Calculated properties

Y3Al5O12 garnet, Mo at an interstitial site | DD-RSH-CAM (remark: a lower state may be missing; a further charge may be stable; the carriers may be the host's own; a charge may not be stable; this method missed its lab check) | highest stable defect charge state: 6 e
melt-quenched amorphous InGaZnO4 (quench rate 3 K/ps), Ga atom (bonded to 4 O; 2.94 Å from the defect) at an O vacancy holding two H (charge +2; as one H on metal and a hydroxyl; the missing O was bonded to 1 In, 1 Ga and 1 Zn; nearest metals In at 2.0 Å, Ga at 2.0 Å, Zn at 2.5 Å, Zn at 2.9 Å and Ga at 2.9 Å) | LAK on r²SCAN geometries (remark: such values missed their lab check; a learned potential made the glass) | quadrupole interaction constant C_Q of the ⁷¹Ga nucleus: 22.8 MHz
amorphous In-Ga-Zn oxide (In:Ga:Zn = 1:3:2), O atom (bonded to 2 Ga and 1 Zn at 1.85 to 1.93 Å), defect-free, quenched sample 7 | HSE06 on r²SCAN geometries (remark: such values missed their lab check; a learned potential made the glass) | ¹⁷O quadrupole coupling C_Q (eQV_zz/h): 5.61 MHz
Os2Al3 (I4/mmm), off-center O on the Os site | r2SCAN meta-GGA (remark: not checked against measurements) | relative formation energy of O (most stable site = 0) under extreme Os-rich conditions, at which a native defect forms at no energy cost: 0.00 eV | relative formation energy of O (most stable site = 0) under extreme Al-rich conditions, at which a native defect forms at no energy cost: 0.00 eV | defect formation energy relative to the lowest-energy O site, with chemical potentials halfway between their extremes: 0.00 eV
gas-phase reaction SnH2(NH2Me) → SnH2 + MeNH2 | CCSD(T)//PBE0-D3(BJ) (remark: not checked against measurements) | BDE_298: 94.3 kJ/mol
N_O defect in a-Ga-Zn-O (Ga/Zn = 1/2), first shell of the O site before the defect is introduced: Ga at 1.87 Å, Zn at 1.99, 2.20 and 2.21 Å | r2SCAN meta-GGA (remark: a learned potential made the glass; not checked against measurements, and a related check on crystals missed; a single hole may be bound too weakly; one site in one model; the holes would rather be in the valence band) | U_eff: 0.96 eV
monoclinic hafnium(IV) oxide (P2_1/c), La on the Hf site, N↑ − N↓ equivalent to 1 μB at q = 0 and 0 μB at q = -1 | DD-r²SCAN + one-dimensional multiphonon theory with HSE06 coupling (remark: the host also self-traps holes; from an extrapolated curve; near or past the s-wave limit, so it only shows fast capture; such values missed their lab check badly, and real capture can be far faster) | direct multiphonon hole capture cross-section at 300 K, charge state -1: 1.6e-13 cm²
amorphous indium gallium zinc oxide with an atomic ratio of In:Ga:Zn = 5:1:3, O atom (neighbours Ga at 1.87 Å (which has 5 O), In at 2.06 Å (5 O), In at 2.12 Å (5 O); 2.68 Å from the defect) at an O vacancy holding two H (charge 0; as two H on metals; the missing O was bonded to 3 In and 1 Zn; nearest metals In at 1.9 Å, In at 2.5 Å, In at 2.5 Å, Zn at 2.6 Å and In at 3.6 Å) | LAK on r²SCAN geometries (remark: such values missed their lab check; a learned potential made the glass) | ¹⁷O quadrupole coupling C_Q (eQV_zz/h): -4.51 MHz | EFG asymmetry parameter η: 0.69